{"formula": "thermal atomic layer deposition of copper on Cu(111) from Cu(dmap)2 and HCHO, dosed in that order", "case": "doses: 10 Pa for 2 s then 100 Pa for 10 s, with 5 s purges, dmap: 1-dimethylamino-2-propoxide", "xc": "a mean-field microkinetic model on r²SCAN+rVV10//rev-vdW-DF2 (worse than guessing on published processes)", "remark": "this model missed its lab check; deposition by the precursor itself is probably false at low temperatures; the precursor already loosens a ligand as it lands; the model has no sink for the precursor's carbon, so any that stays limits growth; unlimited, CVD-like growth from an endless supply of gas, with solid C favoured", "net GPC (Cu, 400 °C) [atoms/nm²]": 120000}